Computed values

Crystal & Case & Functional & Remark & Result \\
\hline
amorphous Ta2O5 & C on Ta's site, mean over sites & HSE06 hybrid DFT & this method failed its lab check; a learned potential made the glass & trap level E_t − E_v (1-/3-) 4.47 eV; trap depth E_c − E_t (1-/3-) 0.42 eV \\
amorphous WO3 & Co on W's site, mean over sites & r2SCAN meta-GGA & the same calculation in HSE06 failed its lab check; a learned potential made the glass & trap level E_t − E_v (0/1-) 1.25 eV; trap level E_t − E_v (1-/2-) 1.01 eV; trap level E_t − E_v (2-/3-) 1.57 eV; trap level E_t − E_v (3-/4-) 2.34 eV; trap level E_t − E_v (0/2-) 1.13 eV; trap level E_t − E_v (1-/3-) 1.29 eV \\
amorphous Ti33.33O66.67 & holes trapped by the film itself, site-to-site average & r2SCAN meta-GGA & the same calculation in HSE06 failed its lab check; a learned potential made the glass & trap level E_t − E_v (2+/1+) 1.22 eV; trap level E_t − E_v (1+/0) 0.43 eV; trap level E_t − E_v (2+/0) 0.83 eV \\
amorphous Y2O3 & C on O's site, mean over sites & HSE06 hybrid DFT & this method failed its lab check; a learned potential made the glass & trap level E_t − E_v (0/2-) 3.56 eV; trap depth E_c − E_t (0/2-) 1.64 eV; trap level E_t − E_v (1+/2-) 3.52 eV; trap depth E_c − E_t (1+/2-) 1.67 eV \\
amorphous Si2N2O & Sn on Si's site, mean over sites & r2SCAN meta-GGA & the same calculation in HSE06 failed its lab check in oxides; a learned potential made the glass & trap level E_t − E_v (1+/0) -0.09 eV; trap level E_t − E_v (0/1-) 2.53 eV; trap level E_t − E_v (1-/2-) 2.39 eV; trap level E_t − E_v (0/2-) 2.46 eV \\
amorphous Al25Hf12.5O62.5 & interstitial C atom (C_i), site-to-site average & HSE06 hybrid DFT & this method failed its lab check; a learned potential made the glass; often metastable & trap level E_t − E_v (1+/0) 3.56 eV; trap depth E_c − E_t (1+/0) 2.17 eV; trap level E_t − E_v (1+/1-) 3.62 eV; trap depth E_c − E_t (1+/1-) 2.11 eV \\
indium-gallium-zinc-oxygen glass (14.3 at.% In, 14.3 at.% Ga, 14.3 at.% Zn and 57.1 at.% O) & carbon on the gallium site, averaged over sites & HSE06 hybrid DFT & this method failed its lab check; a learned potential made the glass; often metastable & trap level E_t − E_v (1+/1-) 3.35 eV; trap depth E_c − E_t (1+/1-) -0.63 eV \\
amorphous Zr18.18Al18.18O63.64 & Ti substituting for Zr (Ti_Zr), site-to-site average & HSE06 hybrid DFT & this method failed its lab check; a learned potential made the glass; the carrier often lies away from the defect & trap level E_t − E_v (1+/0) 0.81 eV; trap depth E_c − E_t (1+/0) 4.47 eV; trap level E_t − E_v (1-/2-) 4.87 eV; trap depth E_c − E_t (1-/2-) 0.40 eV \\
amorphous Nb2O5 & Si on Nb's site, mean over sites & r2SCAN meta-GGA & the same calculation in HSE06 failed its lab check; a learned potential made the glass & trap level E_t − E_v (0/1-) 0.50 eV; trap level E_t − E_v (1-/2-) 3.22 eV; trap level E_t − E_v (2-/3-) 3.30 eV; trap level E_t − E_v (1-/3-) 3.25 eV \\
amorphous SiO2 & Ge on Si's site, mean over sites & r2SCAN meta-GGA & the same calculation in HSE06 failed its lab check; a learned potential made the glass & trap level E_t − E_v (0/1-) 5.73 eV; trap level E_t − E_v (1-/2-) 5.53 eV; trap level E_t − E_v (0/2-) 5.63 eV \\
amorphous Hf33.33O66.67 & interstitial Pt atom (Pt_i), site-to-site average & r2SCAN meta-GGA & the same calculation in HSE06 failed its lab check; a learned potential made the glass & trap level E_t − E_v (4+/3+) 0.58 eV; trap level E_t − E_v (3+/2+) 0.50 eV; trap level E_t − E_v (2+/1+) 2.02 eV; trap level E_t − E_v (1+/0) 1.47 eV; trap level E_t − E_v (0/1-) 3.73 eV; trap level E_t − E_v (4+/2+) 0.54 eV \\
amorphous La2O3 & Cr on La's site, mean over sites & r2SCAN meta-GGA & the same calculation in HSE06 failed its lab check; a learned potential made the glass & trap level E_t − E_v (3+/2+) 0.55 eV; trap level E_t − E_v (2+/1+) 1.10 eV; trap level E_t − E_v (1+/0) 1.90 eV; trap level E_t − E_v (0/1-) 2.63 eV \\